{"formula": "Sr6N2Te3", "sg": "#139", "case": "holes", "xc": "r2SCAN+SOC", "remark": "The undoped crystal's own electrons and holes change the coefficient by 10 μV/K or more up to 10¹⁸ per cm³ at 900 K, and the second set's often at heavier doping and lower temperature too. Those values hang on the gap, and on giving electrons and holes the same relaxation time. r2SCAN usually makes a gap too narrow. HSE06 gives these bands a gap of 1.59 eV", "peak relaxation-time-normalized power factor at 300 K [×10¹⁰ W/(m K² s)]": 14, "peak relaxation-time-normalized power factor at 600 K [×10¹⁰ W/(m K² s)]": 29, "peak relaxation-time-normalized power factor at 900 K [×10¹⁰ W/(m K² s)]": 42}